Calculated properties

With PBEsol+DMFT, we obtain for CuAg₂SrF₈ [I4̄] a largest long-lived d-shell local moment in the paramagnetic state of 0.981 μ_B and a largest instantaneous d-electron local moment of 0.993 μ_B.
Calculations on ZrHfCu [P4/nmm] with r²SCAN yield an E_form of -0.15 eV atom⁻¹.